{"formula": "two-atom system of uncharged As and Kr in free space", "case": "lowest-energy state found, with respect to the isolated atoms", "xc": "scalar-relativistic ωB97M-V", "remark": "not checked against measurements", "V(r = 3.5 Å) [eV]": 0.037, "V(r = 3.75 Å) [eV]": 0.004}
{"formula": "clean Ge(100)-p(2×2) with buckled dimers", "case": "Cl atom (in Cl3Si; bonded to Si; one of 3 alike) of reacted SiCl4 (split into Cl3Si (on Ge) and Cl (on Ge)), adsorbate coverage of 0.78 per nm²", "xc": "r²SCAN+rVV10", "remark": "other products may be lower", "bond distance R(Cl–Si) [Å]": 2.04, "height z (z = 0 at the top heavy atom of the adsorbate-free surface) [Å]": 2.7}
{"formula": "clean Cu(111) surface", "case": "surface Cu atom (bonded to 9 Cu, and to C of the adsorbate; 0.1 Å above the adsorbate-free surface's top heavy atom) beside intact adsorbed CF3, adsorbate coverage of 1.14 per nm²", "xc": "r²SCAN+rVV10", "minimum bond distance r_min(Cu–Cu) [Å]": 2.53, "longest Cu–Cu bond [Å]": 2.56, "interatomic distance of the Cu-C bond (substrate to adsorbate) [Å]": 1.97}
{"formula": "amorphous HfO2 with 6.7 OH per nm²", "case": "reaction [C4H4N]* + HfCl4 → Cl* + [C4H4N]HfCl3 at a full inhibitor layer of pyrrole (bound by pyrrole + OH* → C4H4N* + H2O; 3.3 per nm²), 1.19 nm² cell, gas at 10 Pa", "xc": "transition-state theory on ωB97M-V//r²SCAN+rVV10", "remark": "not checked against measurements; from a constrained structure, not a true saddle; in the adsorbed product the ligand only bridges to the surface; one patch of a glass that a learned potential made; other bonds change too; the products lie above the transition state; with estimated vibrations", "log10 of the back-reaction rate constant in s⁻¹ at 250 °C": 8.3}
{"formula": "two-atom system of uncharged Fe and As in free space", "case": "energies in the center-of-mass system, classical scattering by the repulsive branch of the lowest state identified", "xc": "scalar-relativistic ωB97M-V", "remark": "not checked against measurements", "σMT(E = 100 eV) [Å²]": 3.66, "σMT(E = 300 eV) [Å²]": 2.29, "σMT(E = 1000 eV) [Å²]": 1.21, "σMT(E = 3000 eV) [Å²]": 0.607}
{"formula": "InGaZnO4 (amorphous, low density, 5.24 g/cm³)", "case": "O atom (bonded to 2 In, 1 Ga and 1 Zn; 2.67 Å from the defect) at an O vacancy holding one H (charge -1; as H on metal; the missing O was bonded to 1 In, 1 Ga and 1 Zn; nearest metals Ga at 1.8 Å, Zn at 2.1 Å, In at 2.3 Å, Zn at 2.9 Å and Zn at 3.2 Å)", "xc": "HSE06 on r²SCAN geometries", "remark": "such values missed their lab check; a learned potential made the glass; it may ionize in a larger cell; metals trap two of the electrons, and in HSE06 such forms are almost never as stable as charge +1", "¹⁷O quadrupole coupling C_Q (eQV_zz/h) [MHz]": 4.21}
{"formula": "bare W(110)", "case": "reaction [S]* + HfCp2Me2 → Me* + [S]Hf(C5H5)2Me* (HfCp2Me2 = bis(cyclopentadienyl)dimethylhafnium) at a full inhibitor layer of butanethiol (bound by BuSH → C4H9* + S* + ½ H2; 2.7 per nm²), 1.48 nm² cell", "xc": "optB88-vdW//r²SCAN+rVV10", "remark": "not checked against measurements; the separated products may be too high", "reaction energy including product desorption, relative to the separated reactants [eV]": 3.34}
{"formula": "hcp Co", "sg": "P6_3/mmc, No. 194", "case": "Mg_Co defect", "xc": "RPBE", "remark": "this method missed its lab check", "lowest principal elastic dipole moment (positive sign: defect expands the lattice) [eV]": 5.9, "intermediate eigenvalue of the elastic dipole tensor (positive for lattice expansion) [eV]": 5.9, "largest eigenvalue of the defect force-dipole tensor (positive when the defect expands the lattice) [eV]": 7.0}
{"formula": "sphalerite ZnTe", "case": "Si_Te defect", "xc": "DD-RSH-CAM", "spectral width of the emission at T = 300 K (e⁻ capture, initial q = -1) [eV]": 0.32}
{"formula": "the reaction BHF2* → BHF* + F* on Mo(110)", "xc": "harmonic transition-state theory on optB88-vdW//rev-vdW-DF2", "remark": "the same calculation in rev-vdW-DF2 missed its lab check on barriers", "200 °C forward rate constant, log10(k/s⁻¹)": 10.0, "300 °C forward rate constant, log10(k/s⁻¹)": 10.6, "400 °C forward rate constant, log10(k/s⁻¹)": 10.9, "lg(k_rev/s⁻¹) at 300 °C, site-normalised, unit coverages": 7.2, "log10 of the reactive sticking probability at 300 °C": 0.0}
{"formula": "the aqueous cleavage of the Si-Ge bond of SiH2F-GeH3 (a cluster model of SiGe) by water", "case": "3 further explicit waters, in pure water, associative path", "xc": "r²SCAN-D4/SMD//B3LYP-D4", "remark": "this method missed its lab check; ωB97M-V's barriers for Ge and SiGe are far above those from measured etch rates", "overall free-energy barrier ΔG‡ (25 °C, largest climb from the reactants or any earlier minimum) [kJ mol⁻¹]": 65.4, "log₁₀(k_TST/s⁻¹) per bond (pure H₂O, 25 °C)": 1.3}
{"formula": "amorphous In-Ga-Zn oxide (In:Ga:Zn = 4:2:3)", "case": "O atom (of a hydroxyl; neighbours In at 2.20 Å (which has 5 O), In at 2.25 Å (5 O); H at 0.972 Å; 0.97 Å from the defect) at an O vacancy holding two H (charge +2; as one H on metal and a hydroxyl; the missing O was bonded to 4 In; nearest metals In at 2.1 Å, In at 2.3 Å, In at 2.6 Å, In at 2.6 Å and In at 3.3 Å)", "xc": "HSE06 on r²SCAN geometries", "remark": "such values missed their lab check; a learned potential made the glass", "¹⁷O quadrupole coupling C_Q (eQV_zz/h) [MHz]": -5.95, "quadrupole asymmetry parameter η": 0.56}
{"formula": "surface reaction CHCHCHCC_ads → CHCHCH_ads + C2_ads at the Al-terminated (001) surface of θ-CuAl2", "xc": "harmonic transition-state theory on rev-vdW-DF2", "remark": "this method missed its lab check on barriers", "200 °C forward rate constant, log10(k/s⁻¹)": 3.3, "300 °C forward rate constant, log10(k/s⁻¹)": 5.1, "400 °C forward rate constant, log10(k/s⁻¹)": 6.4, "lg(k_rev/s⁻¹) at 300 °C, site-normalised, unit coverages": 6.9}
{"formula": "NF3/CoSi2(111) adsorption system, bare substrate with Si-Co-Si trilayer termination", "case": "coverage 0.91 per nm², reacted: split into N (on Co and Si) and 3 × F (on Si), 3 F-N bonds opened", "xc": "r²SCAN+rVV10", "remark": "not checked against measurements; other products may be lower", "energy of reactive adsorption from the gas phase, negative for exothermic adsorption [eV]": -11.09}
{"formula": "SiO2 glass", "case": "reaction Si-O + HBr → Si-Br + H-O of one molecule with one Si-O bond, one representative site, d(Si–O) = 1.6 Å, ∠Si–O–Si = 165°, attacked Si bound to 4 O, leaving O to 2 Si", "xc": "PBE0-D3(BJ) on r²SCAN+rVV10 geometries", "remark": "the same calculation in r2SCAN+rVV10 missed its lab check on reaction energies; a learned potential made the glass; the attacked bond doesn't fully break", "overall reaction energy from the free gas molecule and guest-free glass to the product (negative if downhill) [eV]": 1.16}
{"formula": "t-Hf0.5Zr0.5O2:Sr (P42/nmc) with 6.25% Sr on the cation sublattice and 3.12% charge-compensating V_O on the O sublattice", "case": "epitaxially strained to the (111) plane of the polar phase at -2% biaxial strain, in its own lowest-energy orientation, single Hf15Zr15Sr2O62 SQS", "xc": "DFT (r2SCAN)", "remark": "not checked against measurements; the tetragonal cell is distorted, and is tetragonal only on average", "shortest axis of the pseudocubic unit cell [Å]": 5.111, "length of the middle pseudocubic axis [Å]": 5.113, "largest pseudocubic lattice parameter [Å]": 5.202}
{"formula": "anatase TiO2", "sg": "I4_1/amd, No. 141", "case": "vanadium incorporated on the Ti sublattice, ground-state structure at each charge state q", "xc": "DFT (r2SCAN)", "remark": "not checked against measurements", "trap level Et − Ev (0/1-) [eV]": 2.43, "pressure derivative of the (0/-1) level position above the valence-band maximum [meV/GPa]": 7, "d(EC − ET)/dp, 0/-1 level [meV/GPa]": -11}
{"formula": "amorphous In-Ga-Zn-O (In:Ga:Zn = 1:3:6)", "case": "Zn atom (bonded to 4 O; to 3 O without the defect; 3.00 Å from the defect) at an O vacancy (charge +2; the missing O was bonded to 1 Ga and 2 Zn; nearest metals Ga at 1.8 Å, Zn at 2.6 Å, Zn at 3.0 Å, Zn at 3.3 Å and Zn at 3.5 Å)", "xc": "LAK on r²SCAN geometries", "remark": "such values missed their lab check; a learned potential made the glass; includes a lasting rearrangement of the glass", "⁶⁷Zn C_Q [MHz]": 21.3}
{"formula": "fluorinated α-Al2O3(0001), with 10.2 F per nm²", "case": "reaction Al* + 3 F* + 2 HBr(g) → Al vacancy + AlFBr2(g) + 2 HF(g) at a top Al atom (originally bonded to 3 F and 3 O), in a rebuilt form of the surface, 1.37 nm² cell", "xc": "rev-vdW-DF2//r²SCAN+rVV10", "remark": "r2SCAN+rVV10 missed its lab check on which materials etch; the starting site has a lower form; the surface has many rebuilt forms, and lower ones may exist", "energy of the overall reaction per atom removed [eV]": 4.52}
{"formula": "amorphous In-Ga-Zn oxide (In:Ga:Zn = 1:1:2)", "case": "Ga atom (neighbours O at 1.82, 1.85, 1.85 and 1.86 Å; nearest metal Ga at 3.06 Å; 2.46 Å from the defect) at interstitial H (charge 0; as H on metal; nearest metals Zn at 1.7 Å, Ga at 2.0 Å, Zn at 2.3 Å, Ga at 2.5 Å and Ga at 3.4 Å)", "xc": "LAK on r²SCAN geometries", "remark": "a learned potential made the glass; the structure isn't a minimum in HSE06; the isotropic part lacks core polarization; this form is never the stable one in HSE06", "isotropic component of the ⁶⁹Ga hyperfine coupling tensor [MHz]": -37.5, "⁶⁹Ga hyperfine tensor eigenvalue closest to zero [MHz]": -36.9, "principal ⁶⁹Ga hyperfine coupling constant of intermediate magnitude [MHz]": -37.2, "principal value of A(⁶⁹Ga) with the largest magnitude [MHz]": -38.3}
{"formula": "interstitial Ge atom in amorphous hydrogenated silicon carbonitride, a-SiCN:H, containing 39 at.% H", "case": "Fermi energy at midgap", "xc": "DD-PBE0 on r²SCAN geometries", "remark": "not checked against measurements; the glass is a bond-switching model; no lower charge was tried", "equilibrium charge state [e]": 0.00}
{"formula": "gaseous Si2H5", "case": "name: disilanyl radical", "xc": "ωB97M-V without VV10//ωB97X-D3(BJ)", "remark": "not checked against measurements", "orientationally averaged static electronic polarizability [Å3]": 9.74}
{"formula": "oxidative attack of peracetic acid on the Ge–Si bond of Ge(GeH3)2(OH)–SiH3 (a cluster mimicking SiGe) in aqueous medium", "case": "stepwise oxidation mechanism, 3 additional explicit waters, etchant concentration 1 mol/L", "xc": "ωB97M-V/C-PCM//B3LYP-D4", "remark": "this method missed its lab check", "relative Gibbs energy of the pre-reactive complex (25 °C, separated reactants as zero) [kJ mol⁻¹]": 24.8, "G(intermediate) − G(separated reactants) with the bond still intact at 25 °C [kJ mol⁻¹]": 57.0, "Gibbs energy of the second transition state relative to the separated reactants (Ge-O forms, Ge-Si breaks and O-O breaks, 25 °C) [kJ/mol]": 72.4, "Gibbs free energy change from the separated reactants to the product complex at 25 °C [kJ mol⁻¹]": -423.1}
{"formula": "Ni(HO2)(H2O)5⁺ (aq)", "case": "octahedral, triplet, ligand bound by 1 O, protonated at O; ligand, in any protonation state: peroxide", "xc": "B3LYP-D4/C-PCM with 12 explicit outer waters", "average Ni–O bond distance to the ligand [Å]": 2.042, "average Ni–OH₂ bond length [Å]": 2.112, "hydrogen-bond number NHB (donor: solute, acceptor: outer waters)": 10, "number of HOH···solute hydrogen bonds from the outer waters": 5}